Formula, Symmetry, System, Theory, Remark, Result
PbSnO2, "Cmc21, orthorhombic", under 4.5 GPa, r2SCAN+rVV10, -, directionally averaged hole effective mass (harmonic mean) 1.151 m_0
Nb2WMoS8, Pmm2, +1% biaxial strain in the (010) plane, GFN1-xTB (tight binding), doubtful: it relaxed to a cell whose proportions differ from the given one's by over 8%, density of states within about 0.4 eV of the Fermi energy 0.511 states/eV per atom; E_strain 2.123 meV/atom; half-trace of the in-plane stress tensor (compression negative) 1.789 GPa
Nb5CN4, "R-3m, rhombohedral", under 3 GPa, revTPSS, -, density of states within about 0.2 eV of the Fermi energy 0.409 states/eV per atom
CsKAgBiBr6, "F-43m, cubic", -, DFT-PBEsol, -, volume 34.7 Å3/atom
Zn4S2SeTe, "P1, triclinic", "P1 chemical order, 50% hetero-pairs", Stillinger-Weber (force field), -, volume 22.9 Å3/atom
Co3PdFe3, "R3, rhombohedral", -, EAM (force field), -, volume 11.9 Å3/atom
TaCo2Al, "P4/mmm, tetragonal", ferromagnetic, DFT (r2SCAN), doubtful, formation energy from the elements -0.37 eV atom⁻¹
Ba4SrZr5O15, "Cmmm, orthorhombic", -, PET-MAD-S 1.6 (machine-learned potential), -, volume 14.7 Å3/atom
K4SbNbO6, P3, -, DFT-PBE, without LO-TO splitting, highest Γ-point phonon frequency 777 cm⁻¹
Li2PbWO6, P4/m, on the lattice of Li2GeWO6, revPBE, -, computed E_gap 0.34 eV
LaScNb2O8, "I-4, tetragonal", uniaxial [001] strain of +3%, mBJ, doubtful, directionally averaged hole effective mass (harmonic mean) 1.978 m_0
Hf3Zr2N5, R-3m, at 12 GPa, DFT (LDA), -, computed E_gap 0.00 eV
HfTi3AlN3, P-3m1, -, PET-OMat-S (machine-learned potential), -, Hill-averaged shear modulus GH 124.9 GPa; VRH-averaged elastic modulus E 306.9 GPa; C11 350.7 GPa; C12 96.00 GPa; C13 117.0 GPa; C33 333.4 GPa
Pb2HgSeTe2, "I4mm, tetragonal", -, PET-OMat-S (machine-learned potential), without LO-TO splitting, highest Γ-point phonon frequency 117 cm⁻¹
CdBi2, "P6/mmm, hexagonal", -, DFT-PBE, -, ab-plane ρ × λ 10.71 10⁻¹⁶ Ω m²; ρ0λ along c 7.521 10⁻¹⁶ Ω m²
Sn2HfGeSi2N8, "Cm, monoclinic", uniaxial [001] strain of -1.6%, DFT-PBEsol, -, volume 10.9 Å3/atom
Sc2MgHfO6, "R-3, rhombohedral", under 3 GPa, DFT (r2SCAN), doubtful, average electron effective mass 1.43 m_0
ordered CdSe0.5Te0.5, "P3m1, trigonal", -, hybrid DFT (HSE06), -, computed E_gap 0.80 eV
InGa3Se2S2, "P3m1, trigonal", uniaxial [1-100] strain of -1.5%, PBE+D3(BJ), -, lowest zone-centre optic mode frequency (negative when imaginary) 19.35 cm⁻¹
Co3Pd, "Pmm2, orthorhombic", -, EAM (force field), -, volume 12.2 Å3/atom
PdSe2, Pa-3, -, DFT (LDA), -, density of states within about 0.4 eV of the Fermi energy 0.561 states/eV per atom
TiMoN2, "P-3m1, trigonal", in the unit cell of ZrMoN2, PBE+SOC, -, mean carrier speed at the Fermi energy 3.098 10⁵ m/s
PTaO4, Cmmm, -, DFT-PBE, -, volume 11.3 Å3/atom
BiPSeTe2, "R3m, rhombohedral", -, hybrid DFT (HSE06), doubtful: the gap is so narrow that the bands may be crossed or inverted, computed smallest valence-to-conduction band gap at the same k-point 0.049 eV
Li3CuF6, P21/c, -, LDA+U, doubtful: it includes the strain energy of another functional's geometry, E − E(Pna21) 11.50 meV/atom
Ba7CaHf8O24, "Pm-3m, cubic", -, DFT (LDA), -, computed E_gap 3.36 eV
CSi5, "P-3m1, trigonal", -, MACE-MPA-0 (machine-learned potential), -, volume 17.0 Å3/atom
Heusler Ni2CuSb, -, -, PET-OMat-S (machine-learned potential), -, B0 146 GPa
monoclinic germanium phosphide, "C2/m, monoclinic", -, rVV10, -, B0 38 GPa
Nb2WTiO8, "Pm, monoclinic", (001)-plane biaxial strain: +1.6%, DFT (r2SCAN), -, a 4.927 Å; unit cell dimension b 2.930 Å; unit-cell edge length c 9.511 Å; volumetric mass density 6.598 g/cm^3; average nearest-neighbour interatomic distance 1.989 Å; shortest Ti–X distance (X in the first shell) 1.951 Å
tungsten ditelluride (WTe2), -, "sheet, in-plane uniaxial ε = +4%, ⊥ shortest lattice translation", WC, -, density of states within about 0.2 eV of the Fermi energy 0.228 states/eV per atom; E_strain 19.43 meV/atom; uniaxial stress (tension positive) 3.970 N/m
In2CS, "R3m, rhombohedral", -, DFT (LDA), -, a 3.759 Å; unit-cell edge length c 19.60 Å; volumetric mass density 5.685 g/cm^3; average nearest-neighbour interatomic distance 2.247 Å